Computed values

magnesium aluminate spinel (Fd3̄m), +2.4% strain along [111], no Poisson relaxation
functional: HSE06
calculated E_g: 6.86 eV